First-principles data

Crystal & Space group & System & Functional & DOS within ~0.2 eV of E$_{F}$ [states/eV per atom] & Spin polarization near E$_{F}$ [%] & Highest spin magnetic moment among all atomic sites [Bohr magnetons] \\
\hline
HfTa$_{2}$Mn$_{3}$ & P4/mmm & (110) surface, 6.5 Å thick layer & r²SCAN+rVV10 & 0.676 & -20.60 & 2.873 \\